Calculated properties

| formula | system | theory | remark | result |
|---|---|---|---|---|
| F–K pair (neutral atoms, isolated) | lowest-energy electronic solution found, interaction potential in units of the bare nucleus–nucleus Coulomb energy | scalar-relativistic r2SCAN | not checked against measurements | screening function of the repulsive pair potential at 0.125 Å 0.445; screening function of the repulsive pair potential at 0.15 Å 0.393; screening function of the repulsive pair potential at 0.2 Å 0.308; screening function of the repulsive pair potential at 0.25 Å 0.241; screening function of the repulsive pair potential at 0.3 Å 0.193; screening function of the repulsive pair potential at 0.35 Å 0.157 |
| Ne–Ir pair (neutral atoms, isolated) | lowest-energy electronic solution found, interaction potential in units of the bare nucleus–nucleus Coulomb energy | scalar-relativistic r2SCAN | not checked against measurements; lacks spin-orbit coupling, which matters here | screening function of the repulsive pair potential at 0.9 Å 0.0108; screening function of the repulsive pair potential at 1 Å 0.00755; screening function of the repulsive pair potential at 1.1 Å 0.00520; screening function of the repulsive pair potential at 1.2 Å 0.00354; screening function of the repulsive pair potential at 1.3 Å 0.00239; screening function of the repulsive pair potential at 1.4 Å 0.00162 |
| C–O pair (neutral atoms, isolated) | lowest-energy electronic solution found, interaction potential in units of the bare nucleus–nucleus Coulomb energy | scalar-relativistic r2SCAN | not checked against measurements | screening function of the repulsive pair potential at 0.25 Å 0.269; screening function of the repulsive pair potential at 0.3 Å 0.220; screening function of the repulsive pair potential at 0.35 Å 0.185; screening function of the repulsive pair potential at 0.4 Å 0.156; screening function of the repulsive pair potential at 0.45 Å 0.126; screening function of the repulsive pair potential at 0.5 Å 0.0990 |
| Zn–Se pair (neutral atoms, isolated) | lowest-energy electronic solution found, interaction potential in units of the bare nucleus–nucleus Coulomb energy | scalar-relativistic r2SCAN | not checked against measurements | screening function of the repulsive pair potential at 0.6 Å 0.0367; screening function of the repulsive pair potential at 0.7 Å 0.0251; screening function of the repulsive pair potential at 0.8 Å 0.0162; screening function of the repulsive pair potential at 0.9 Å 0.0105; screening function of the repulsive pair potential at 1 Å 0.00694; screening function of the repulsive pair potential at 1.1 Å 0.00469 |
| He–Ne pair (neutral atoms, isolated) | lowest-energy electronic solution found, interaction potential in units of the bare nucleus–nucleus Coulomb energy | scalar-relativistic r2SCAN | this method missed its lab check on noble gases' repulsion below 80 eV | screening function of the repulsive pair potential at 0.05 Å 0.736; screening function of the repulsive pair potential at 0.07 Å 0.664; screening function of the repulsive pair potential at 0.1 Å 0.577; screening function of the repulsive pair potential at 0.125 Å 0.514; screening function of the repulsive pair potential at 0.15 Å 0.458; screening function of the repulsive pair potential at 0.2 Å 0.362 |
| Ir–Pt pair (neutral atoms, isolated) | lowest-energy electronic solution found, interaction potential in units of the bare nucleus–nucleus Coulomb energy | scalar-relativistic r2SCAN | not checked against measurements; lacks spin-orbit coupling, which matters here | screening function of the repulsive pair potential at 1.1 Å 0.00246; screening function of the repulsive pair potential at 1.2 Å 0.00165; screening function of the repulsive pair potential at 1.3 Å 0.00110; screening function of the repulsive pair potential at 1.4 Å 0.000713; screening function of the repulsive pair potential at 1.5 Å 0.000445; screening function of the repulsive pair potential at 1.6 Å 0.000258 |
| Mg–Ta pair (neutral atoms, isolated) | lowest-energy electronic solution found, interaction potential in units of the bare nucleus–nucleus Coulomb energy | scalar-relativistic r2SCAN | not checked against measurements | screening function of the repulsive pair potential at 0.6 Å 0.0329; screening function of the repulsive pair potential at 0.7 Å 0.0222; screening function of the repulsive pair potential at 0.8 Å 0.0157 |
| an isolated pair of neutral Mo and Bi atoms | lowest electronic state found, the interaction energy over the bare nuclei's repulsion | scalar-relativistic r2SCAN | not checked against measurements; lacks spin-orbit coupling, which matters here | screening function of the repulsive pair potential at 2 Å 0.000132; screening function of the repulsive pair potential at 2.2 Å -3.57e-06; screening function of the repulsive pair potential at 2.4 Å -6.51e-05 |
| Cl–V pair (neutral atoms, isolated) | lowest-energy electronic solution found, interaction potential in units of the bare nucleus–nucleus Coulomb energy | scalar-relativistic r2SCAN | not checked against measurements | screening function of the repulsive pair potential at 0.5 Å 0.0739; screening function of the repulsive pair potential at 0.6 Å 0.0527; screening function of the repulsive pair potential at 0.7 Å 0.0378 |
| Be–Fe pair (neutral atoms, isolated) | lowest-energy electronic solution found, interaction potential in units of the bare nucleus–nucleus Coulomb energy | scalar-relativistic r2SCAN | not checked against measurements | screening function of the repulsive pair potential at 0.1 Å 0.505; screening function of the repulsive pair potential at 0.125 Å 0.442; screening function of the repulsive pair potential at 0.15 Å 0.389; screening function of the repulsive pair potential at 0.2 Å 0.302; screening function of the repulsive pair potential at 0.25 Å 0.233; screening function of the repulsive pair potential at 0.3 Å 0.182 |
| an isolated pair of neutral He and Ru atoms | lowest electronic state found, the interaction energy over the bare nuclei's repulsion | scalar-relativistic r2SCAN | not checked against measurements | screening function of the repulsive pair potential at 0.3 Å 0.187; screening function of the repulsive pair potential at 0.35 Å 0.153; screening function of the repulsive pair potential at 0.4 Å 0.124; screening function of the repulsive pair potential at 0.45 Å 0.101; screening function of the repulsive pair potential at 0.5 Å 0.0818; screening function of the repulsive pair potential at 0.6 Å 0.0547 |
| isolated neutral K–K atom pair | lowest-energy electronic solution found, interaction potential in units of the bare nucleus–nucleus Coulomb energy | scalar-relativistic r2SCAN | not checked against measurements | screening function of the repulsive pair potential at 0.2 Å 0.274; screening function of the repulsive pair potential at 0.25 Å 0.220; screening function of the repulsive pair potential at 0.3 Å 0.178; screening function of the repulsive pair potential at 0.35 Å 0.143; screening function of the repulsive pair potential at 0.4 Å 0.116; screening function of the repulsive pair potential at 0.45 Å 0.0963 |
| O–Pt pair (neutral atoms, isolated) | lowest-energy electronic solution found, interaction potential in units of the bare nucleus–nucleus Coulomb energy | scalar-relativistic r2SCAN | not checked against measurements; lacks spin-orbit coupling, which matters here | screening function of the repulsive pair potential at 0.8 Å 0.0141; screening function of the repulsive pair potential at 0.9 Å 0.00914; screening function of the repulsive pair potential at 1 Å 0.00577; screening function of the repulsive pair potential at 1.1 Å 0.00342; screening function of the repulsive pair potential at 1.2 Å 0.00177; screening function of the repulsive pair potential at 1.3 Å 0.000647 |
| Be–Sc pair (neutral atoms, isolated) | lowest-energy electronic solution found, interaction potential in units of the bare nucleus–nucleus Coulomb energy | scalar-relativistic r2SCAN | not checked against measurements | screening function of the repulsive pair potential at 0.07 Å 0.621; screening function of the repulsive pair potential at 0.1 Å 0.525; screening function of the repulsive pair potential at 0.125 Å 0.463; screening function of the repulsive pair potential at 0.15 Å 0.412; screening function of the repulsive pair potential at 0.2 Å 0.333; screening function of the repulsive pair potential at 0.25 Å 0.267 |
| Sb–Re pair (neutral atoms, isolated) | lowest-energy electronic solution found, interaction potential in units of the bare nucleus–nucleus Coulomb energy | scalar-relativistic r2SCAN | not checked against measurements; lacks spin-orbit coupling, which matters here | screening function of the repulsive pair potential at 1.1 Å 0.00384; screening function of the repulsive pair potential at 1.2 Å 0.00273; screening function of the repulsive pair potential at 1.3 Å 0.00194; screening function of the repulsive pair potential at 1.4 Å 0.00139; screening function of the repulsive pair potential at 1.5 Å 0.000971; screening function of the repulsive pair potential at 1.6 Å 0.000664 |
| Li–Bi pair (neutral atoms, isolated) | lowest-energy electronic solution found, interaction potential in units of the bare nucleus–nucleus Coulomb energy | scalar-relativistic r2SCAN | not checked against measurements | screening function of the repulsive pair potential at 0.125 Å 0.354; screening function of the repulsive pair potential at 0.15 Å 0.302; screening function of the repulsive pair potential at 0.2 Å 0.224; screening function of the repulsive pair potential at 0.25 Å 0.175; screening function of the repulsive pair potential at 0.3 Å 0.139; screening function of the repulsive pair potential at 0.35 Å 0.112 |